Computed values

1. monoclinic (P21/c) ZrO2 with Ca on 6.25% of the cation sites and compensating vacancies on 3.12% of the O sites, clamped to the polar phase's (111) plane at +2% biaxial strain, in its own lowest orientation, one quasi-random Zr30Ca2O62 cell: r2SCAN+rVV10 Ca effective coordination number 5.8, average length of bonds to Ca 2.271 Å, Zr effective coordination number 6.5, average length of bonds to Zr 2.135 Å, O effective coordination number 3.3, average length of bonds to O 2.138 Å